{"compound": "(100) Sc2Pd2Sn surface", "space_group": "P4/mbm", "system": "7.5 Å thick layer", "method": "r2SCAN", "average nearest-neighbor distance [Å]": 2.756, "distance between the top and bottom atomic planes of the slab [Å]": 5.792, "shortest interatomic contact [Å]": 2.684}
{"compound": "(010) ordered Mg0.25Cd0.75S0.75Se0.25 surface", "space_group": "Cm", "system": "4.1 Å thick layer", "method": "HSE06", "average nearest-neighbor distance [Å]": 2.433, "distance between the top and bottom atomic planes of the slab [Å]": 2.838, "shortest interatomic contact [Å]": 2.363}
{"compound": "(100) NiS2 surface", "space_group": "Pnnm", "system": "9.0 Å thick layer", "method": "r2SCAN", "average nearest-neighbor distance [Å]": 2.123, "distance between the top and bottom atomic planes of the slab [Å]": 8.396, "shortest interatomic contact [Å]": 2.037}
{"compound": "(001) BaAgSn surface", "space_group": "P2_13", "system": "7.3 Å thick layer", "method": "PBEsol", "average nearest-neighbor distance [Å]": 2.872, "distance between the top and bottom atomic planes of the slab [Å]": 5.574, "shortest interatomic contact [Å]": 2.701}
{"compound": "(101) Hf4NbZn5 surface", "space_group": "P4/mmm", "system": "6.5 Å thick layer", "method": "r2SCAN", "average nearest-neighbor distance [Å]": 2.788, "distance between the top and bottom atomic planes of the slab [Å]": 6.393, "shortest interatomic contact [Å]": 2.746}
{"compound": "ZrCoZn", "space_group": "P-62m", "system": "(10-10) surface, 11.7 Å film", "method": "r2SCAN", "average nearest-neighbor distance [Å]": 2.497, "distance between the top and bottom atomic planes of the slab [Å]": 10.18, "shortest interatomic contact [Å]": 2.416}
{"compound": "(010) V2HfMoO8 surface", "space_group": "Cmm2", "system": "10.0 Å thick layer", "method": "PBEsol", "average nearest-neighbor distance [Å]": 1.887, "distance between the top and bottom atomic planes of the slab [Å]": 9.378, "shortest interatomic contact [Å]": 1.768}
{"compound": "Rh5Ni", "system": "(110) thin film, slab thickness ca. 8 Å, Miller indices {100} in the underlying cubic lattice, Pd substitution at the outermost Ni positions", "method": "PBEsol", "average nearest-neighbor distance [Å]": 2.590, "geometric thickness (center to center of the outermost atoms) [Å]": 5.870, "first-neighbor distance from a substitutional site to the film's host atoms [Å]": 2.623}
{"compound": "(100) BaZn2InSn surface", "space_group": "P4/nmm", "system": "9.3 Å thick layer", "method": "r2SCAN", "average nearest-neighbor distance [Å]": 2.892, "distance between the top and bottom atomic planes of the slab [Å]": 7.277, "shortest interatomic contact [Å]": 2.640}
{"compound": "(10-10) Ir5Co surface", "space_group": "P-62m", "system": "4.0 Å thick layer", "method": "PBEsol", "remark": "not the ground state", "average nearest-neighbor distance [Å]": 2.445, "distance between the top and bottom atomic planes of the slab [Å]": 2.471, "shortest interatomic contact [Å]": 2.439}
{"compound": "(001) HfNb6Mo2 surface", "space_group": "C2/m", "system": "9.3 Å thick layer", "method": "r2SCAN", "average nearest-neighbor distance [Å]": 2.691, "distance between the top and bottom atomic planes of the slab [Å]": 7.835, "shortest interatomic contact [Å]": 2.554}
{"compound": "ZrPt2S2Se4", "space_group": "Cm", "system": "freestanding sheet, layer count 1", "method": "HSE06+D3", "average nearest-neighbor distance [Å]": 2.468, "geometric thickness (center to center of the outermost atoms) [Å]": 3.191, "a [Å]": 3.658, "b [Å]": 18.27}
{"compound": "(10-11) Ti2Au2C surface", "space_group": "R-3m", "system": "5.2 Å thick layer", "method": "r2SCAN", "average nearest-neighbor distance [Å]": 2.327, "distance between the top and bottom atomic planes of the slab [Å]": 3.750, "shortest interatomic contact [Å]": 2.031}
{"compound": "(001) CaScSb surface", "space_group": "I4/mmm", "system": "16.0 Å thick layer", "method": "r2SCAN", "average nearest-neighbor distance [Å]": 3.138, "distance between the top and bottom atomic planes of the slab [Å]": 13.47, "shortest interatomic contact [Å]": 3.075}
{"compound": "(101) NaPoSe2 surface", "space_group": "I4_1/amd", "system": "10.7 Å thick layer", "method": "r2SCAN", "average nearest-neighbor distance [Å]": 2.834, "distance between the top and bottom atomic planes of the slab [Å]": 9.022, "shortest interatomic contact [Å]": 2.709}
{"compound": "(111) Pd6Ag2B surface", "space_group": "Fm-3m", "system": "18.5 Å thick layer", "method": "r2SCAN", "average nearest-neighbor distance [Å]": 2.239, "distance between the top and bottom atomic planes of the slab [Å]": 16.38, "shortest interatomic contact [Å]": 2.054}
{"compound": "RhPt3In", "system": "(001) thin film, film thickness ca. 8 Å, Miller indices {110} in the underlying tetragonal lattice, Cd substitution at the outermost In positions", "method": "PBEsol", "average nearest-neighbor distance [Å]": 2.722, "geometric thickness (center to center of the outermost atoms) [Å]": 6.394, "first-neighbor distance from a substitutional site to the film's host atoms [Å]": 2.877}
{"compound": "(110) ordered Hf0.5Ti0.5Se2 surface", "space_group": "Imma", "system": "5.2 Å thick layer", "method": "r2SCAN", "average nearest-neighbor distance [Å]": 2.457, "distance between the top and bottom atomic planes of the slab [Å]": 3.100, "shortest interatomic contact [Å]": 2.407}
{"compound": "(10-10) Pd2Ag7 surface", "space_group": "P-31m", "system": "12.8 Å thick layer", "method": "r2SCAN", "average nearest-neighbor distance [Å]": 2.801, "distance between the top and bottom atomic planes of the slab [Å]": 11.47, "shortest interatomic contact [Å]": 2.729}
{"compound": "VPt4", "space_group": "I4/m", "system": "(110) surface, 8.7 Å film", "method": "r2SCAN", "average nearest-neighbor distance [Å]": 2.620, "distance between the top and bottom atomic planes of the slab [Å]": 7.479, "shortest interatomic contact [Å]": 2.591}
{"compound": "MgYPdAu", "space_group": "F-43m", "system": "(110) surface, 7.2 Å film", "method": "r2SCAN", "average nearest-neighbor distance [Å]": 2.842, "distance between the top and bottom atomic planes of the slab [Å]": 4.914, "shortest interatomic contact [Å]": 2.751}
{"compound": "(010) Ti4W surface", "space_group": "P2_1/m", "system": "9.1 Å thick layer", "method": "r2SCAN", "average nearest-neighbor distance [Å]": 2.613, "distance between the top and bottom atomic planes of the slab [Å]": 7.434, "shortest interatomic contact [Å]": 2.520}
{"compound": "K3WS4", "space_group": "I-43m", "system": "(001) surface, 7.6 Å film", "method": "r2SCAN", "average nearest-neighbor distance [Å]": 2.565, "distance between the top and bottom atomic planes of the slab [Å]": 6.276, "shortest interatomic contact [Å]": 2.224}
{"compound": "(100) NbMoO4 surface", "space_group": "I-4m2", "system": "7.9 Å thick layer", "method": "r2SCAN", "average nearest-neighbor distance [Å]": 1.919, "distance between the top and bottom atomic planes of the slab [Å]": 7.128, "shortest interatomic contact [Å]": 1.833}